First-principles data

When a Mn atom (in HMnS; bonded to S, and to 2 O of the surface) of the adsorbed product of the step O-Mn(EtCp)* + H2S → O-Mn(SH)* + EtCpH (earlier: Mn(EtCp)2 binds at O-H and loses EtCp as EtCpH) on α-cristobalite SiO2(101) with 4.9 single silanols per nm² (coverage 0.61 per nm²) is calculated with HSE06 ΔSCF on r2SCAN+rVV10 geometries (remark: not checked against measurements; the product may have lower forms; less sure, as electrons probably drifted into a level that the hole pulls down; about the mean of a spin-split line; less sure for a transition metal in a compound), the core-level Mn 2p3/2 binding-energy shift (relative to Mn bonded to 8 C in gaseous Mn(MeCp)(CO)3) is 1.21 eV.